Simulation summary

compound & space group & system & method & remark & result \\
\hline
AgAl31O48 & R3 & neutral O vacancy, O-rich & r2SCAN & - & defect formation enthalpy ΔH$_f$ 2.06 eV \\
(010) V$_7$Nb$_5$O$_{30}$ surface & P2 & against: Si & r²SCAN+rVV10 & - & semilocal IP 8.93 eV; electron affinity E$_{ea}$ calculated with a semilocal XC functional 7.06 eV \\
Si$_9$O$_4$N$_6$ & P2$_1$ & - & r²SCANh & - & mean atomic volume 13.3 Å3/atom \\
ordered In$_{0.25}$Ga$_{0.75}$Sb$_{0.5}$As$_{0.5}$ & C2 & - & HSE06 & - & calculated energy band gap 0.77 eV \\
VNb$_9$O$_{25}$ & I$\bar{4}$ & - & G₀W₀@r²SCAN (with r²SCAN's spin-orbit coupling added) & - & calculated lowest direct G₀W₀ quasiparticle gap including SOC 3.89 eV; calculated difference between the direct and fundamental band gaps (G0W0+SOC) 0.25 eV \\
AlNi$_5$P & P4/mmm & slab: large & RPBE & +0.83 eV on another face & DFT-RPBE ΔΔE_ads(C − O) 2.17 eV \\
HgBiO$_2$Cl & P2$_1$/m & - & r²SCAN+D4 & - & net magnetization 0.00 μB per atom \\
CaLi$_4$O$_3$ & R$\bar{3}$m & - & DD-r²SCANH & - & excess of the smallest direct bandgap over the fundamental bandgap at the DD-r2SCANH level 0.39 eV \\
Mg$_{17}$BiLaO$_{20}$ & P2$_1$/m & - & r²SCAN+U & - & ΔE$_f$ -2.95 eV per atom \\
Ti$_3$Pr$_2$O$_8$Cl$_2$ & Pbcn & - & HSE06 & 4f levels left out & calculated energy band gap 4.71 eV \\
AlHfAu$_2$ & Fm$\bar{3}$m & - & r2SCAN & - & calculated density 14.02 g/cm³; formation energy with respect to competing phases 51 meV atom⁻¹; crystal binding energy relative to isolated atoms 4.72 eV per atom; N(E$_F$) 0.26 per eV per atom \\
(0001) CrRbO$_2$ surface & R$\bar{3}$m & - & r2SCAN & - & ΔE$_{ads}$ of undissociated H$_2$ at the r²SCAN level -0.16 eV \\
Cu$_5$Pt$_2$ & C2/m & - & r2SCAN & - & bulk modulus K 191 GPa \\
NbZnAlGe & I-4m2 & - & PBEsol & - & ΔE$_f$ -0.28 eV per atom \\
Zr$_3$MgLi$_4$N$_6$ & P3m1 & neutral N vacancy (V$_{N}$) & r2SCAN & - & change in total cell magnetization due to one vacancy 0.00 μ_B \\
Mg$_4$CaSe$_5$ & I4/m & - & r²SCAN+rVV10 & - & ΔE$_f$ -1.62 eV per atom \\
Mg3CoO4 & Pm-3m & - & r²SCAN+U+rVV10 & - & net magnetization 0.00 μB per atom \\
(001) Mo$_6$W$_3$Se$_4$S$_{38}$ surface & C2 & against: water & r²SCAN+rVV10 & - & semilocal IP 5.84 eV; electron affinity E$_{ea}$ calculated with a semilocal XC functional 3.98 eV \\
Hf$_2$Sr$_3$BaO$_7$S & Cmmm & - & r2SCAN & - & ΔE$_f$ -3.36 eV per atom \\
(013) ZnPd$_2$Sr$_2$ surface & Immm & - & r2SCAN & - & E$_{vac}$ − E$_F$ 2.94 eV \\
TlZn$_8$CuNi$_9$Te$_2$ & I$\bar{4}$m2 & - & r2SCAN & the magnetic order is undecided & maximum magnetic moment on an individual atom 0.19 μ_B; magnetization 0.03 T; magnitude of the spin polarisation of the Fermi-level density of states 11 %; energy advantage of parallel spin alignment over the best alternative arrangement -1.1 meV per magnetic atom \\
Sc5Bi3 & P63/mcm & (0001) surface & r²SCAN+rVV10 & - & E$_{vac}$ − E$_F$ 2.98 eV \\
LiMgInTe3 & Cc & - & HSE06 & - & calculated energy band gap 2.49 eV \\
CuYBaS$_3$ & Cmcm & - & r2SCAN & - & ΔE$_f$ -1.99 eV per atom \\